Q: What does DFT (PBE) give for Al2CoCu (space group P4/mmm) (uniaxially strained by +1.6% along [110])?
A: The theoretical E_gap is 0.00 eV.